Simulation summary

DFT-PBEsol run on CaBi (P4/mmm), (110) surface, 7.9 Å film finished: vacuum work function = 3.21 eV
DFT-HSE06 run on Hf4Ru5Y (No. 123), (1 1 0) face, 4.6-Å-thick slab finished: vacuum work function = 4.06 eV
DFT-HSE06 run on NbTiV (No. 129), (1 1 0) face, 8.9-Å-thick slab finished: vacuum work function = 4.68 eV
r2SCAN+SOC run on Ag4Zn (No. 12), (1 1 0) face, 10.2-Å-thick slab finished: vacuum work function = 4.07 eV
r2SCAN+D3(BJ) run on Cu2La2O5 (No. 55), (0 1 0) face, 20.8-Å-thick slab finished: vacuum work function = 4.05 eV
DFT-PBEsol run on Heusler Cu2InSm, (1 1 0) face, 4.7-Å-thick slab (remark: not the ground state) finished: vacuum work function = 2.68 eV
DFT-HSE06 run on Al5Cu (No. 47), (1 1 0) face, 6.7-Å-thick slab finished: vacuum work function = 4.03 eV
PBEsol+U run on As2EuRu2, (101) thin film, around 8 Å in thickness finished: vacuum work function = 4.60 eV
BEEF-vdW run on Ta2NbGa2 (P4/mbm), (100) surface, 13.7 Å film finished: vacuum work function = 4.54 eV
TASK run on CuInPdTi (No. 216), (1 1 0) face, 8.9-Å-thick slab finished: vacuum work function = 4.05 eV
DFT-PBEsol run on HfNiSi2 (No. 129), (1 0 0) face, 11.0-Å-thick slab finished: vacuum work function = 4.41 eV
DFT-r2SCAN run on Ag2Pt3 (No. 166), (10-11) face, 4.8-Å-thick slab finished: vacuum work function = 5.22 eV
DFT-r2SCAN run on PtTe6V2, As incorporated on the Te sublattice (next to 1 Pt and 2 V) in a sheet, substitution level 1/18 finished: vacuum work function = 5.07 eV
optPBE-vdW run on NiRuScSi2 (No. 119), (1 0 0) face, 9.6-Å-thick slab finished: vacuum work function = 4.66 eV
vdW-DF2 run on Ni3Pd (No. 166), (11-20) face, 7.7-Å-thick slab finished: vacuum work function = 5.07 eV
DFT-HSE06 run on Pt2Pd2Sn, (100) film, about 9 Å thick ({100} on the underlying tetragonal axes), with Ni for the outermost Pd (remark: doubtful) finished: vacuum work function = 4.71 eV